First-principles data

Compound & Symmetry & Case & Method & Result \\
\hline
NbMoCr$_4$ & F$\bar{4}$3m & $\mathrm{Mo_{Cr}}^{0}$ center, cell size N$_{atoms}$ = 24 & r²SCAN+rVV10 & density of states within about 0.4 eV of the Fermi energy 1.167 states/eV per atom \\
Rh$_5$Ni & P4/mmm & (110) slab, 5.7 Å thick film & r2SCAN meta-GGA & mean distance to the closest neighbouring atom 2.555 Å; film thickness (nucleus to nucleus) 3.660 Å; minimum interatomic distance 2.462 Å \\